DFT results

Within r2SCAN+rVV10, a (071)-oriented SiBCP surface (space group Pmm2) (remark: may be polar) is found to have a surface energy γ of 3.0 J/m^2.
Within r2SCAN+rVV10, a (0001)-oriented Y₂ThO₄ClF surface (space group P3̄m1) is found to have a surface energy γ of 0.2 J/m^2.
Within r²SCAN, the (111̄) facet of Lu₂O₂(CO₃) (space group C2/c) is found to have a surface energy γ of 1.2 J/m^2.
The (001) surface of Sc2RuTe2 (space group I-42d) was studied in r²SCAN, where its surface energy γ equals 0.8 J/m^2.